DFT results

Within r2SCAN+rVV10, Na2V4O11 (C2/m, #12) is found to have a bulk modulus of 77 GPa.

BaAgO2 (P4/mmm, #123) was studied in DFT-r2SCAN, where its mass that the first step gives off as O2 equals 2.9 %.

MnIrPtZn (P4mm, #99) was studied in DFT-r2SCAN, where its volume equals 14.0 Å³/atom.

Within DFT-HSE06, Ag2BeSiS4 (I-4) is found to have a calculated least direct gap of 3.53 eV.

LiBa2O2Br (P3m1, #156) was studied in r2SCAN+rVV10, where its formation energy equals -2.47 eV/atom.

Within DFT-r2SCAN, La2CoNiI (P-6m2, #187) (remark: the magnetic order is undecided) is found to have a net magnetic moment of 0.00 μB/atom.

Within DFT-PBE, Ce3B2N4 (Immm, #71) is found to have a bulk modulus of 150 GPa.

Cd2Co3O8 (P-1) was studied in r2SCAN+U, where its volume equals 10.8 Å³/atom.

Within DFT-PBE, MgGa3 (I4/mmm) is found to have a net magnetic moment of 0.00 μB/atom.

Lu2SnTe4 (Fd-3m, #227) was studied in r2SCAN+rVV10, where its volume equals 36.2 Å³/atom.

LuAcS3 (Cmcm, #63) (start: r²SCAN) was studied in G0W0@r2SCAN, where its least direct gap by G0W0 from r2SCAN equals 2.66 eV and its excess of the least direct gap over the band gap by G0W0 from r2SCAN equals 0.50 eV.

ZnHfO3 (R-3, #148) was studied in DFT-r2SCAN, where its density equals 8.41 g/cm³ and its cohesive energy equals 6.09 eV/atom.

Within r2SCAN+rVV10, Mn3Te2Se4 (P3m1, #156) is found to have a volume of 22.6 Å³/atom.

CuMn(OH)2F2 (Cc, #9) was studied in DFT-r2SCAN, where its net magnetic moment equals 0.00 μB/atom.

AgAuS (Cmcm, #63) was studied in HSEsol, where its net magnetic moment equals 0.00 μB/atom.

Within r2SCAN+U, Na2NiPdF6 (Pc, #7) is found to have a volume of 12.6 Å³/atom.